Simulation summary

[GGA-PBEsol] SnMnNa₂O₄ [P2/m], neutral Hᵢ, 32 atoms per supercell, pure elements as reference: formation energy E_f = 1.35 eV
[HLE17] delafossite YCuO2 [R-3m], Cd substituting for Cu, 1 in 7: net spin magnetic moment per cell = 1.003 μ_B, largest local spin magnetic moment μ_spin = 0.234 μ_B
[rev-vdW-DF2] NbMo3S8 [Cm] (remark: doubtful: it includes the strain energy of another functional's geometry): formation energy per atom = -1.15 eV atom⁻¹
[r2SCAN+rVV10] Al₂Ru [I4/mmm], Ta_Ru, 1 of 9 replaced (remark: doubtful: the moment doesn't fit the electron count, so bands are partly filled on this k-mesh): calculated energy gap between occupied and unoccupied states = 0.000 eV